CuMgP2O7 (No. 2) by r2SCAN shifted to the HSE06 gap -> RI (long-wavelength limit) 1.65, high-frequency relative permittivity 2.71, index of refraction at 589 nm 1.66, long-wavelength birefringence 0.090, birefringence value (Δn) at λ = 589 nm 0.105, Abbe number V_d 45